Computed values

* NH3 on fluorinated alpha-Al2O3(0001) with 15.3 bridge-bonded F per nm², coverage 0.73 × 10¹⁴ cm⁻², molecular state: r2SCAN+rVV10 (remark: not checked against measurements) E_slab+ads − E_slab − E_ads,free -0.19 eV